| Formula | System | Functional | Remark | Result |
|---|---|---|---|---|
| a-In–Ga–Zn–O with cation ratio In:Ga:Zn = 2:1:3 | In atom (bonded to 4 O; 3.06 Å from the defect) at interstitial H (charge -1; as H on metal; nearest metals Zn at 1.6 Å, In at 1.9 Å, In at 3.1 Å, In at 3.3 Å and Zn at 3.5 Å) | LAK on r²SCAN geometries | such values missed their lab check, which had only other elements; a learned potential made the glass; usually not the lowest form at this charge | C_Q (e²qQ/h) of ¹¹⁵In -127 MHz |
| In-Zn-O in the amorphous phase (In:Zn at. ratio 5:1) | In atom (bonded to 6 O; 2.44 Å from the defect) at interstitial H (charge +1; as a hydroxyl; nearest metals Zn at 2.3 Å, In at 2.4 Å, In at 2.4 Å, In at 2.6 Å and In at 3.7 Å) | LAK on r²SCAN geometries | such values missed their lab check, which had only other elements; a learned potential made the glass | C_Q (e²qQ/h) of ¹¹⁵In 217 MHz |
| In-Ga-O in the amorphous phase (In:Ga at. ratio 2:1) | In atom (with a share of the trapped electrons; neighbours O at 2.12, 2.19, 2.25 and 2.57 Å; nearest metal In at 2.81 Å; 5.16 Å from the defect) at interstitial H (charge -1; as a hydroxyl; nearest metals Ga at 2.4 Å, In at 2.6 Å, Ga at 2.8 Å, In at 3.0 Å and In at 3.1 Å) | r2SCAN | such values missed their lab check, which had only other elements; a learned potential made the glass; metals trap two of the electrons, and in HSE06 such forms are almost never as stable as charge +1 | C_Q (e²qQ/h) of ¹¹⁵In -412 MHz; quadrupolar asymmetry parameter ηQ 0.25 |
| amorphous In-Ga-Zn oxide (In:Ga:Zn = 1:1:2) | In atom (bonded to 6 O; 3.85 Å from the defect) at an O vacancy with one H 2.1 Å away (charge -1; as H on metal; the missing O was bonded to 2 Ga and 1 Zn; the metals nearest to the vacant site are Ga at 1.4 Å, Ga at 1.4 Å, Zn at 2.1 Å, In at 3.1 Å and Zn at 3.1 Å) | LAK on r²SCAN geometries | such values missed their lab check, which had only other elements; a learned potential made the glass; metals trap two of the electrons, and in HSE06 such forms are almost never as stable as charge +1 | C_Q (e²qQ/h) of ¹¹⁵In 308 MHz |
| a-In–Ga–Zn–O with cation ratio In:Ga:Zn = 3:2:1 | In atom (bonded to 6 O; 3.91 Å from the defect) at an O vacancy holding one H (charge -1; as H on metal; the missing O was bonded to 3 In; nearest metals In at 1.9 Å, In at 2.0 Å, In at 2.4 Å, In at 3.0 Å and Ga at 3.5 Å) | LAK on r²SCAN geometries | such values missed their lab check, which had only other elements; a learned potential made the glass; metals trap two of the electrons, and in HSE06 such forms are almost never as stable as charge +1; the sign means little, as η is near 1 | C_Q (e²qQ/h) of ¹¹⁵In -128 MHz |
| a-In–Ga–Zn–O with cation ratio In:Ga:Zn = 10:1:1 | In atom (bonded to 6 O; 3.05 Å from the defect) at interstitial H (charge -1; as a hydroxyl; nearest metals In at 2.7 Å, In at 2.8 Å, In at 2.8 Å, In at 3.0 Å and In at 3.0 Å) | r2SCAN | such values missed their lab check, which had only other elements; a learned potential made the glass; metals trap two of the electrons, and in HSE06 such forms are almost never as stable as charge +1; includes a lasting rearrangement of the glass | C_Q (e²qQ/h) of ¹¹⁵In -299 MHz; quadrupolar asymmetry parameter ηQ 0.37 |
| In-Zn-O in the amorphous phase (In:Zn at. ratio 1:2) | In atom (bonded to 6 O at 2.11 to 2.41 Å), quenched structure 4, no defects | HSE06 on r²SCAN geometries | such values missed their lab check, which had only other elements; a learned potential made the glass; the sign means little, as η is near 1 | C_Q (e²qQ/h) of ¹¹⁵In 194 MHz |
| a-In–Ga–Zn–O with cation ratio In:Ga:Zn = 3:1:1 | In atom (bonded to 5 O; to 6 O without the defect; 2.36 Å from the defect) at an O vacancy (charge 0; the missing O was bonded to 2 In and 2 Zn; nearest metals Zn at 1.4 Å, Zn at 1.5 Å, In at 2.4 Å, In at 2.6 Å and Zn at 3.6 Å) | r2SCAN | such values missed their lab check, which had only other elements; a learned potential made the glass | C_Q (e²qQ/h) of ¹¹⁵In -221 MHz; quadrupolar asymmetry parameter ηQ 0.86 |
| a-In–Ga–Zn–O with cation ratio In:Ga:Zn = 5:1:6 | In atom (bonded to 5 O; 2.96 Å from the defect) at an O vacancy holding two H (charge 0; as two H on metals; the missing O was bonded to 1 In and 2 Zn; nearest metals Zn at 1.9 Å, In at 2.1 Å, Zn at 2.1 Å, Zn at 2.8 Å and Zn at 3.0 Å) | r2SCAN | such values missed their lab check, which had only other elements; a learned potential made the glass; includes a lasting rearrangement of the glass | C_Q (e²qQ/h) of ¹¹⁵In -171 MHz; quadrupolar asymmetry parameter ηQ 0.57 |
| In-Zn-O in the amorphous phase (In:Zn at. ratio 2:1) | In atom (bonded to 5 O; to 6 O without the defect; 3.60 Å from the defect) at interstitial H (charge -1; as a hydroxyl; nearest metals In at 2.4 Å, In at 2.7 Å, In at 2.7 Å, In at 2.8 Å and Zn at 2.8 Å) | r2SCAN | such values missed their lab check, which had only other elements; a learned potential made the glass; the structure isn't a minimum in HSE06; it may ionize in a larger cell; metals trap two of the electrons, and in HSE06 such forms are almost never as stable as charge +1 | C_Q (e²qQ/h) of ¹¹⁵In -290 MHz; quadrupolar asymmetry parameter ηQ 0.30 |
| am-In2O3 | In atom (bonded to 6 O; 3.60 Å from the defect) at an O vacancy holding one H (charge +1; as H on metal; the missing O was bonded to 4 In; nearest metals In at 1.9 Å, In at 2.2 Å, In at 2.2 Å, In at 2.7 Å and In at 3.4 Å) | r2SCAN | such values missed their lab check, which had only other elements; a learned potential made the glass | C_Q (e²qQ/h) of ¹¹⁵In 301 MHz; quadrupolar asymmetry parameter ηQ 0.43 |
| amorphous In-Zn oxide (In:Zn = 1:3) | In atom (bonded to 5 O; to 4 O without the defect; 3.93 Å from the defect) at interstitial H (charge -1; as H on metal; nearest metals Zn at 1.6 Å, Zn at 1.7 Å, Zn at 2.8 Å, Zn at 3.1 Å and Zn at 3.2 Å) | r2SCAN | such values missed their lab check, which had only other elements; a learned potential made the glass; usually not the lowest form at this charge; includes a lasting rearrangement of the glass | C_Q (e²qQ/h) of ¹¹⁵In -216 MHz; quadrupolar asymmetry parameter ηQ 0.08 |
| a-In–Ga–Zn–O with cation ratio In:Ga:Zn = 3:1:2 | In atom (bonded to 6 O; to 5 O without the defect; 2.70 Å from the defect) at interstitial H (charge -1; as a hydroxyl; nearest metals Ga at 2.6 Å, In at 2.7 Å, In at 2.7 Å, Zn at 2.8 Å and Zn at 2.8 Å) | r2SCAN | such values missed their lab check, which had only other elements; a learned potential made the glass; metals trap two of the electrons, and in HSE06 such forms are almost never as stable as charge +1; includes a lasting rearrangement of the glass | C_Q (e²qQ/h) of ¹¹⁵In -159 MHz; quadrupolar asymmetry parameter ηQ 0.73 |
| amorphous In-Zn oxide (In:Zn = 1:1) | In atom (bonded to 6 O and 1 H; to 6 O without the defect; 2.04 Å from the defect) at interstitial H (charge -1; as H on metal; nearest metals Zn at 1.6 Å, In at 2.0 Å, In at 2.7 Å, Zn at 2.7 Å and Zn at 2.8 Å) | LAK on r²SCAN geometries | such values missed their lab check, which had only other elements; a learned potential made the glass; usually not the lowest form at this charge; includes a lasting rearrangement of the glass | C_Q (e²qQ/h) of ¹¹⁵In -114 MHz |
| In-Ga-O in the amorphous phase (In:Ga at. ratio 1:1) | In atom (bonded to 5 O at 2.04 to 2.26 Å) (the higher in coupling of 2 such), quenched structure 6, no defects | r2SCAN | such values missed their lab check, which had only other elements; a learned potential made the glass; the sign means little, as η is near 1 | C_Q (e²qQ/h) of ¹¹⁵In 218 MHz; quadrupolar asymmetry parameter ηQ 0.90 |
| a-In–Ga–Zn–O with cation ratio In:Ga:Zn = 4:1:1 | In atom (bonded to 4 O at 2.03 to 2.13 Å), quenched structure 7, no defects | r2SCAN | such values missed their lab check, which had only other elements; a learned potential made the glass | C_Q (e²qQ/h) of ¹¹⁵In -242 MHz; quadrupolar asymmetry parameter ηQ 0.85 |
| amorphous In-Ga-Zn oxide (In:Ga:Zn = 2:3:1) | In atom (bonded to 6 O at 2.09 to 2.30 Å), defect-free, quenched sample 5 | HSE06 on r²SCAN geometries | such values missed their lab check, which had only other elements; a learned potential made the glass; the sign means little, as η is near 1 | C_Q (e²qQ/h) of ¹¹⁵In -113 MHz |
| In-Ga-O in the amorphous phase (In:Ga at. ratio 3:1) | In atom (bonded to 4 O; 3.63 Å from the defect) at an O vacancy holding one H (charge +1; as H on metal; the missing O was bonded to 3 In and 1 Ga; nearest metals In at 2.1 Å, In at 2.1 Å, Ga at 2.4 Å, In at 2.6 Å and In at 3.6 Å) | r2SCAN | such values missed their lab check, which had only other elements; a learned potential made the glass | C_Q (e²qQ/h) of ¹¹⁵In 229 MHz; quadrupolar asymmetry parameter ηQ 0.57 |
| In-Zn-O in the amorphous phase (In:Zn at. ratio 1:5) | In atom (bonded to 6 O; 3.60 Å from the defect) at an O vacancy holding one H (charge +1; as H on metal; the missing O was bonded to 4 Zn; nearest metals Zn at 1.9 Å, Zn at 2.0 Å, Zn at 2.0 Å, Zn at 2.6 Å and In at 3.0 Å) | HSE06 on r²SCAN geometries | such values missed their lab check, which had only other elements; a learned potential made the glass | C_Q (e²qQ/h) of ¹¹⁵In -106 MHz |
| a-In–Ga–Zn–O with cation ratio In:Ga:Zn = 2:1:1 | In atom (neighbours O at 2.06, 2.08, 2.12, 2.12 and 2.39 Å; nearest metal In at 3.10 Å; 2.15 Å from the defect) at an O vacancy (charge +2; the missing O was bonded to 3 In and 1 Ga; nearest metals In at 2.2 Å, In at 2.3 Å, Ga at 2.4 Å, In at 2.5 Å and In at 3.3 Å) | r2SCAN | such values missed their lab check, which had only other elements; a learned potential made the glass; the sign means little, as η is near 1 | C_Q (e²qQ/h) of ¹¹⁵In 206 MHz; quadrupolar asymmetry parameter ηQ 0.97 |
| a-In–Ga–Zn–O with cation ratio In:Ga:Zn = 1:1:4 | In atom (bonded to 5 O; 3.97 Å from the defect) at an O vacancy (charge 0; the missing O was bonded to 1 In, 1 Ga and 2 Zn; nearest metals Ga at 1.6 Å, Zn at 1.7 Å, In at 2.1 Å, Zn at 2.6 Å and Ga at 3.3 Å) | LAK on r²SCAN geometries | such values missed their lab check, which had only other elements; a learned potential made the glass | C_Q (e²qQ/h) of ¹¹⁵In 66 MHz |
| a-In–Ga–Zn–O with cation ratio In:Ga:Zn = 1:2:1 | In atom (bonded to 6 O at 2.15 to 2.30 Å), quenched structure 6, no defects | HSE06 on r²SCAN geometries | such values missed their lab check, which had only other elements; a learned potential made the glass | C_Q (e²qQ/h) of ¹¹⁵In 209 MHz |
| In-Ga-O in the amorphous phase (In:Ga at. ratio 1:2) | In atom (bonded to 6 O; to 5 O without the defect; 2.61 Å from the defect) at interstitial H (charge +1; as a hydroxyl; nearest metals Ga at 2.5 Å, In at 2.6 Å, Ga at 2.7 Å, Ga at 2.8 Å and In at 3.2 Å) | LAK on r²SCAN geometries | such values missed their lab check, which had only other elements; a learned potential made the glass | C_Q (e²qQ/h) of ¹¹⁵In 323 MHz |